Crystal  Symmetry  System  Theory  DOS within ~0.2 eV of EF [states/eV per atom]
AgAuPdSn(11-20) slab  #156  film thickness 7.7 Å  DFT-HSE06  0.292